Simulation summary

HfO2 (Pca21), Ti on Hf's site next to a vacancy of O, charge -2, spin 1, on the O site with 4 Hf at a mean 2.18 Å, about C1 symmetry, nucleus: Hf with 6 O at 2.06 to 2.32 Å, 3.32 Å from the atom with the most spin by HSE06 (remark: the electron may be partly the host's own) => net spin on the atom (in its Voronoi cell) 0.026 electrons, net d spin on the atom (in its PAW sphere) 0.016 electrons